First-principles data

## PtAl (space group P213), added Al atom, having taken the site of one Pt, which it pushed off
PBEsol + dilute-defect thermodynamics results
remark: not checked against measurements; a host atom left its site as it relaxed; may not be converged with the cell's size
effective energy of formation of the defect at low temperature, stoichiometric crystal: 4.79 eV